{"compound": "PbTeS4", "space_group": "P2/m", "method": "r2SCAN+D3(BJ)", "calculated density [g/cc]": 5.298, "mean nearest-neighbor separation [Å]": 2.674, "a-axis length [Å]": 5.838, "unit-cell parameter b [Å]": 3.811, "cell length c [Å]": 6.526, "β angle of the conventional unit cell [°]": 91.49}
{"compound": "Ti2ZnN", "space_group": "P63/mmc", "method": "vdW-DF-cx", "density of states N(E) averaged over approximately EF ± 0.2 eV [states/eV per atom]": 0.553}
{"compound": "rock-salt KS", "method": "PET-OMAD-S (machine-learned potential)", "energy per atom referenced to the P-62m structure [meV atom⁻¹]": 686.8}
{"compound": "Co3Pb2Al", "space_group": "I4/mmm", "system": "fixed Co3Ga2Al cell", "method": "PBEsol", "density of states N(E) averaged over approximately EF ± 0.4 eV [states/eV per atom]": 0.748, "max. atomic spin moment ms [μB]": 0.004}
{"compound": "YScTi4Co2", "space_group": "Pm", "method": "r²SCAN", "minimum first-shell distance around Ti [Å]": 2.388, "longest Ti bond length in the first coordination shell [Å]": 2.417}
{"compound": "MgCdAgInS4", "space_group": "Cm", "method": "MS0", "threshold energy for strong absorption (10 per micrometer) [eV]": 3.287, "R(589 nm) [%]": 17.69, "index of refraction n for 589 nm light": 2.438, "extinction coefficient k at 589 nm": 0.170, "index of refraction n for 193 nm light": 2.209, "extinction coefficient k at 193 nm": 1.270}
{"compound": "AgBiSiSe4", "space_group": "P1", "method": "vdW-DF2", "remark": "doubtful: it includes the strain energy of another functional's geometry", "enthalpy of formation [eV per atom]": -0.2}
{"compound": "BeCd5Te6", "space_group": "P3m1", "system": "biaxially strained by +2.4% in the (11-20) plane", "method": "PBE0-1/3", "calculated direct band gap [eV]": 2.559}
{"compound": "CdLa2MnO6", "space_group": "R-3", "method": "r²SCAN", "bulk modulus K [GPa]": 151}
{"compound": "TiCu2Pt", "space_group": "P4/mmm", "method": "PET-OMat-S (machine-learned potential)", "bulk modulus K [GPa]": 151}
{"compound": "La2Cu2Ag", "space_group": "Immm", "method": "r²SCAN", "density of states N(E) averaged over approximately EF ± 0.2 eV [states/eV per atom]": 0.638}
{"compound": "Mn6B2Si", "space_group": "Immm", "system": "biaxially strained by -1.6% in the (100) plane", "method": "MACE-MPA-0 (machine-learned potential)", "cell volume per atom [A^3/atom]": 10}
{"compound": "Sr3Sb2O8", "space_group": "R-3m", "system": "+2% biaxial strain in the (0001) plane", "method": "HSE06", "calculated bandgap [eV]": 4.3}
{"compound": "Nb3Mo3GaGe", "space_group": "R3", "method": "PET-OMAD-S (machine-learned potential)", "cell volume per atom [A^3/atom]": 16}
{"compound": "Co3AuNi4", "space_group": "Cm", "method": "HISS", "density of states N(E) averaged over approximately EF ± 0.2 eV [states/eV per atom]": 0.255, "spin polarisation near the Fermi level [%]": -25.40, "max. atomic spin moment ms [μB]": 2.243}
{"compound": "C9H5N", "space_group": "P-1", "system": "at 1 GPa", "method": "HISS", "calculated bandgap [eV]": 4.1}
{"compound": "α-Si3N4", "space_group": "P31c", "system": "+3.6% shear strain between [0001] and [11-20]", "method": "GFN1-xTB (tight binding)", "remark": "doubtful", "hole effective mass mh* harmonically averaged over directions [m_0]": 2.480}
{"compound": "MgLi3", "space_group": "Pm-3m", "system": "on the lattice of MgGa3", "method": "r²SCAN", "remark": "doubtful", "average Fermi velocity [10⁵ m/s]": 8.190}
{"compound": "BaCaSb", "space_group": "P4/nmm", "method": "r²SCAN", "remark": "without LO-TO splitting", "ω_max(Γ) [1/cm]": 204}
{"compound": "Ba4Pd2Au", "space_group": "R-3m", "method": "r²SCAN", "density of states N(E) averaged over approximately EF ± 0.2 eV [states/eV per atom]": 0.557}
{"compound": "Sc3Cu2Li", "space_group": "P4/mmm", "method": "r²SCAN", "enthalpy of formation [eV per atom]": -0.1}
{"compound": "C10H22MnN4O16P4", "space_group": "P-1", "system": "at 7.5 GPa", "method": "HSE06", "remark": "doubtful", "hole effective mass mh* harmonically averaged over directions [m_0]": 8.845}
{"compound": "Ba5N2SeS", "space_group": "Cm", "system": "fixed Sr5N2SeS cell", "method": "HSE06", "mean nearest-neighbor separation [Å]": 2.666, "mean radius of the first coordination shell around the barium site [Å]": 2.658}
{"compound": "VMo2S4Te2", "space_group": "P3m1", "method": "rev-vdW-DF2", "enthalpy of formation [eV per atom]": -0.7}